Computed values

Formula & Space group & System & Functional & Remark & Result \\
\hline
the reaction Al(CH3)Cl2* → AlCl2* + CH3* on Co(0001) & - & - & rev-vdW-DF2 & this method missed its lab check; a bond is so stretched that an adsorbate may be little more than its pieces; the barrier may be far too high, as the path may not begin at the reactant's lowest pose; no saddle, as the path falls straight to the products & activation energy along the proposed path, from the adsorbed reactant 0.34 eV \\
ZrO2 in the antipolar Pbca structure, dual-substituted on the cation sublattice with 6.25% Y and 3.12% W & - & fully relaxed, single Zr29Y2WO64 SQS & r²SCAN+rVV10 & - & ECN of O 3.4; average bond distance of O to its bonded neighbors 2.142 Å \\
a parallel bilayer of WSi2N4 in AbBcBbA BcCaCcB stacking & - & under a vertical pressure of 1 GPa, sites lettered from the bottom, anions in capitals & optB86b-vdW & not checked against measurements & vertical separation between the closest atomic planes of neighboring layers 2.898 Å; electrostatic potential step Δφ across the slab (vacuum above minus below) 174.8 mV; interlayer shear frequency ω_S in the rigid-layer model 17.1 cm-1; interlayer breathing mode of rigid layers 32.1 cm-1; change in average atomic-site electrostatic potential from the bottom layer to the top layer 170.7 mV \\
α-cristobalite SiO2(101) with a single-silanol density of 4.9 nm⁻² & - & reaction O-La(C5H5)2* + H2O → O-La(C5H5)(OH)* + CpH (co-reactant's ligand exchange; following O-H* + LaCp3 → O-La(C5H5)2* + CpH; the grafted La is bonded to two O and two OH of the surface), slab area 1.63 nm² per cell & r²SCAN+rVV10 & - & zero-point correction to the barrier height measured from the adsorbed reactants -0.19 eV; ΔZPE (separated reactants → transition state) -0.07 eV; ΔZPE_ads (pre-reaction state) 0.12 eV; zero-point contribution to the reaction energy, with reactants and products each at infinite separation 0.02 eV \\
monoclinic HfO2 & - & Ta incorporated on the Hf sublattice next to Lu incorporated on the Hf sublattice (Ta(Hf)–Lu(Hf)), charge -1, spin 1/2, about C1 symmetry, nucleus: Hf with 7 O at 2.06 to 2.25 Å, 3.43 Å from the atom with the most spin & r²SCAN on HSE06 geometries & hardly checked against measurements for such a metal; the isotropic part lacks core polarization & ¹⁷⁷Hf Fermi contact hyperfine interaction 11.0 MHz; dipolar ¹⁷⁷Hf hyperfine coupling constant T (A∥ = a_iso + 2T) 0.41 MHz \\
the reaction Ir(cod)(Cp)* → Ir(cyclo[CCH2CH2CHCHCH2CH2CH])(Cp)* + H* on Ir(111) precovered with 1.2 (Cp) per nm² & - & 1.61 nm² cell, cod: 1,5-cyclooctadiene & harmonic transition-state theory on RPBE//rev-vdW-DF2 & may be too fast, as any rise to the separated fragments isn't counted; the reactant is unbound in this method, so this means little & base-10 logarithm of the forward reaction rate constant in s⁻¹ at 200 °C 3.6; base-10 logarithm of the forward reaction rate constant in s⁻¹ at 300 °C 5.2; base-10 logarithm of the forward reaction rate constant in s⁻¹ at 400 °C 6.4 \\
corundum (Al2O3) & - & Zn incorporated on the Al sublattice next to Ga incorporated on the Al sublattice (Zn(Al)–Ga(Al)), charge 0, spin 1/2, about C1 symmetry, nucleus: Al with 6 O at 1.83 to 1.98 Å, 1.88 Å from the atom with the most spin & DD-PBE0 on HSE06 geometries & HSE06, which gave the structure, may spread the hole too far & ²⁷Al C_Q -2.55 MHz; net spin within the atom's Voronoi cell -0.007 electrons \\
Ti2N & P4_2/mnm, #136 & interstitial Br (Br(i)), in equilibrium with HBr and H2 at 1 bar each, compound phases excluded & RPBE on rescaled r²SCAN geometries & not checked against measurements & log10 of the bromine solubility (atoms per host atom) at 100 °C -69.7; log10 of the bromine solubility (atoms per host atom) at 400 °C -40.9; log10 of the bromine solubility (atoms per host atom) at 800 °C -27.5 \\
near-interface As_Ga in the pseudomorphic In0.5Ga0.5As/InP(001) heterostructure & - & d = 8.1 Å from interface 1 into In0.5Ga0.5As, NN: 4 As & HISS & one site in one model; the same calculation in HSE06 missed its lab check & (+2/+1) charge transition level above the VBM of In0.5Ga0.5As 0.32 eV; (+1/0) charge transition level above the VBM of In0.5Ga0.5As 0.63 eV \\
β-Si3N4(0001) with 6.0 × 10¹⁴ NH2/cm² and 6.0 × 10¹⁴ NH/cm² & - & etch step (*N)TiF3 + HCl(g) → *NH + TiClF3(g) (HCl breaking the last Ti-N back bond; once the site has reacted with 2 HF; Ti in place of the reacting Si atom; the site also has a dative bond to *NH; the site also has a dative bond to *NH2), supercell cross-section 1.50 nm² & r²SCAN+rVV10 & this method missed its lab check on barriers; a higher saddle may lie on the way; a lower path may exist; a proton is already shared or passed in the adsorbed state; the reference surface relaxed to a lower form & E_act (adsorbed reactants → TS) 4.19 eV \\
reaction Rh(MeCp)(chd)(g) + 33/4 O2(g) → Rh(s) + C6H6(g) + 6 CO2(g) + 9/2 H2O(g) & - & chd: 1,3-cyclohexadiene & optB88-vdW//rev-vdW-DF2 & this method missed its lab check, putting depositions too far uphill & ΔE_rxn (electronic) -34.94 eV; reaction free energy at 200 °C with each gas at 1 bar -36.15 eV; reaction free energy at 300 °C with each gas at 1 bar -36.44 eV; reaction free energy at 400 °C with each gas at 1 bar -36.74 eV \\
diamond (C) & - & substitutional N atom next to a substitutional Al atom (N(C)–Al(C)), charge -1, spin 1/2, about Cs symmetry, nucleus: C with 4 C at 1.53 to 1.55 Å, 2.35 Å from the atom with the most spin, mean of 2 alike & r²SCAN on HSE06 geometries & in a test radical the isotropic part was over 25% off the all-electron value & A_iso(¹³C) 42.4 MHz; dipolar part of the ¹³C hyperfine interaction, (A∥ − A_iso)/2 3.04 MHz \\
saddle point for the gas-phase InHCl2 + SiH4 → InH2Cl + SiH3Cl ligand-exchange reaction & - & singlet reaction channel & ωB97X-D3(BJ) & - & bond-forming Si···Cl distance 2.38 Å; Mayer bond order of the incipient Si···Cl bond 0.63 \\
3C-SiC & F-43m, #216 & Mg incorporated on the Si sublattice (Mg(Si)), 3C polytype, charge -1, spin 1/2, about C3v symmetry, nucleus: C with 3 Si at 1.86 Å and 1 Mg at 2.20 Å, with the most spin & DD-PBE0 on HSE06 geometries & - & A_iso(¹³C) 42.7 MHz; dipolar part of the ¹³C hyperfine interaction, (A∥ − A_iso)/2 49.8 MHz; net spin within the atom's Voronoi cell 0.522 electrons \\
Cl diffusion along the coincidence interface of Cu(111) with two sheets of graphene & - & 12:13 interface supercell, layers twisted by 16.1°, graphene lattice strained -1.5% and -1.5% & rev-vdW-DF2 & the same calculation in r2SCAN missed its lab check; an idealized interface & ΔE_seg (reference: most stable solute site in bulk Cu, negative = segregation favored) -2.07 eV \\
AlN(10-10), with one NH2 on each top Al and one H on each top N & - & band of the antisymmetric N-C stretch of CH3 bonded to N (the higher in wavenumber of 2 such; 2 modes per cell) at the reacting site after the step N-H* + Hf(NMe2)4 → N-Hf(NMe2)3* + HNMe2, 0.9 nm² cell & DFT (PBEsol) & the product may have lower forms & intensity-weighted ⟨ν̃_harm⟩ 1176 cm-1 \\
free-standing (110) slab of tetragonal (P42/nmc) ZrO2 with 6 cation layers & - & Miller indices referred to a 3.6 × 3.6 × 5.2 Å cell, 3 H2O adsorbed per 26 Å² surface cell on each side & HSE06 on r²SCAN+rVV10 geometries & not checked against measurements; the bare film is only metastable; some molecules are loosely bound and turn easily; sensitive to the arrangement of H & change in ionization potential relative to the bare film (from the bulk VBM, averaged over both surfaces) -1.92 eV \\
TaI5 adsorbate on the Si termination of TaSi2(10-12) with an existing N(CH3)2 adlayer (3.9 N(CH3)2 nm⁻²) & - & cell cross-section 1.53 nm^2 & optB88-vdW//rev-vdW-DF2 & the same calculation in rev-vdW-DF2 missed its lab check on clean surfaces; an adsorbed state may be short-lived; it may split as it lands & surface binding energy of the adsorbate, E_b (negative if bound) -1.11 eV \\
reaction Hf(N(CH3)2)2CpN* → Hf(N(CH3)2)CpN* + N(CH3)2* on Hf/N-terminated HfN(100) & - & - & harmonic transition-state theory on rev-vdW-DF2 & this method missed its lab check on barriers & base-10 logarithm of the forward reaction rate constant in s⁻¹ at 200 °C 9.7; base-10 logarithm of the forward reaction rate constant in s⁻¹ at 300 °C 10.3; base-10 logarithm of the forward reaction rate constant in s⁻¹ at 400 °C 10.7; log10 of the site-normalized backward rate constant in s⁻¹ at unit coverages, 300 °C 5.4 \\
CH2CH2OH adsorbed on Mo(110) already carrying 1.8 CH2CHCHCH2 adsorbates per square nanometre & - & cell cross-section 1.12 nm^2 & rev-vdW-DF2 & the layer has a lower arrangement that the search missed & internal O-H bond length of the adsorbate 0.98 Å \\
uncovered (0001) face of ruthenium & - & N atom (bonded to 2 C and Zr, and to Ru of the surface; one of 2 alike) of intact adsorbed ZrCp(NMe2)3, θ = 0.99 nm⁻² & PBEsol ΔSCF on r²SCAN+rVV10 geometries & its lab check passed, but had no case like this; partly dissociated, with a bond stretched by over 18% & N 1s core-level binding energy relative to E_F (calibrated against one experimental peak) 398.76 eV \\
bixbyite In2O3 & - & interstitial C (C(i)), +4 charge state, excluding phonon scattering by free carriers & PBEsol (partly with r²SCAN force constants) + T-matrix and Boltzmann transport & the same calculation in r2SCAN missed its lab check on dopants that give free carriers; the defect's scattering is probably a little low; rough, as it's largely extrapolated to long waves & κ_lat(300 K) at a defect concentration of 1×10²¹ cm⁻³ 3.95 W m-1 K-1 \\
wurtzite GaN & P63mc & Sc on Ga's site next to a vacancy of N, charge +2, spin 1/2, about Cs symmetry, nucleus: Ga with 3 N at 1.88 to 1.89 Å, 3.35 Å from the atom with the most spin & hybrid DFT (HSE06) & the isotropic part lacks core polarization & gallium-69 hyperfine parameter along the principal axis of weakest coupling -2.89 MHz; gallium-69 hyperfine parameter along the principal axis of second-strongest coupling -58.9 MHz; largest-magnitude principal value of the ⁶⁹Ga hyperfine tensor -59.1 MHz \\
gas-phase dissociation P(iPr)3⁺ → P(iPr)2 + iPr⁺ & - & - & ωB97M-V//ωB97X-D3(BJ) & not checked against measurements & D(0 K) 2.76 eV \\
non-polar orthorhombic (Pbcn) Hf0.5Zr0.5O2 with Sn on 6.25% of the cation sites & - & clamped to the polar phase's (001) plane at 0% biaxial strain, in its own lowest orientation, one quasi-random Hf15Zr15Sn2O64 cell & r²SCAN+rVV10 & - & ECN of O 2.9; average bond distance of O to its bonded neighbors 2.098 Å \\
Al:ZrO2 in the antipolar Pbca phase, 12.5 cation% Al, with compensating V_O on 3.12% of O sites & - & epitaxially strained to the (001) plane of the polar phase at -2% biaxial strain, in its own lowest-energy orientation, single Zr28Al4O62 SQS & r²SCAN+rVV10 & not checked against measurements & calculated band gap E_g (counting any defect levels) 3.93 eV \\
amorphous ternary oxide containing indium and zinc in a mole ratio of 1 to 2 & - & In atom (bonded to 5 O; 2.90 Å from the defect) at an O vacancy with one H 2.9 Å away (charge -1; as H on metal; the missing O was bonded to 1 In and 3 Zn; the metals nearest to the vacant site are Zn at 1.5 Å, Zn at 1.6 Å, Zn at 1.9 Å, In at 2.7 Å and In at 2.9 Å) & HSE06 on r²SCAN geometries & such values missed their lab check, which had only other elements; a learned potential made the glass; metals trap two of the electrons, and in HSE06 such forms are almost never as stable as charge +1 & C_Q (e²qQ/h) of ¹¹⁵In 190 MHz \\
oxidation of the Si-Si bond in the silicon cluster model SiH2(SiH3)-SiH3 by H2O2 in aqueous solution & - & multistep oxidation in 1 M etchant with 4 extra explicit solvent waters & ωB97M-V/SMD//B3LYP-D4 & this method missed its lab check; in ωB97M-V/SMD it lies below a neighboring minimum, so is no barrier from that side & Gibbs energy change at 25 °C on going from the separated reactants to transition state 1 (Si-O formation accompanied by 2 H transfers) 93.6 kJ mol⁻¹ \\
anatase TiO2 & I4_1/amd, #141 & Mn incorporated on the Ti sublattice (Mn(Ti)), charge +1, spin 2, about Cs symmetry, nucleus: O with 1 Mn at 1.88 Å and 2 Ti at 1.95 to 2.02 Å, 1.88 Å from the atom with the most spin, mean of 2 alike & r²SCAN on HSE06 geometries & a lower, rearranged state exists; a state with opposed spins is lower; the ground state is unsure & nuclear quadrupole coupling constant of ¹⁷O -3.15 MHz; net spin within the atom's Voronoi cell 0.108 electrons \\
amorphous ternary oxide containing indium and gallium in a mole ratio of 1 to 1 & - & O atom (bonded to 4 In; to 3 In without the defect; 3.18 Å from the defect) at an O vacancy (charge 0; the missing O was bonded to 1 In and 2 Ga; nearest metals Ga at 1.5 Å, Ga at 1.7 Å, In at 2.3 Å, In at 3.5 Å and In at 3.6 Å) & LAK on r²SCAN geometries & such values missed their lab check; a learned potential made the glass & ¹⁷O quadrupolar coupling constant C_Q 3.75 MHz \\
otherwise H-covered Si(001)-2×1 & - & band of the antisymmetric deformation of GeH3 bonded to Si (mixed with the antisymmetric deformation of GeH3 bonded to Ge; 2 modes per cell) at the reacting site after the step Ge2H6(g) → GeH3* + GeH3* (at the two atoms of one dimer (bare Si and bare Ge)), 2.4 nm² cell & r²SCAN+rVV10 & the product may have lower forms & intensity-weighted ⟨ν̃_harm⟩ 879 cm-1; harmonic freq. (deuterated, H → D) 625 cm-1 \\
aqueous-phase Si–O bond scission by HF + H3O⁺ in the SiO2 model cluster Si(OH)3-OSi(OH)2F & - & microsolvated by 3 additional H2O, c(preassociated etchant) = 1 mol/L, associative path & LC-ωPBE-D3(BJ)/SMD//B3LYP-D4 & this method missed its lab check; a lower path may exist & ΔG‡(25 °C, largest rise from reactants or any earlier minimum) 65.4 kJ mol⁻¹; log₁₀(k_TST/s⁻¹) per bond (25 °C, [preassociated etchant] = 1 M) 1.3 \\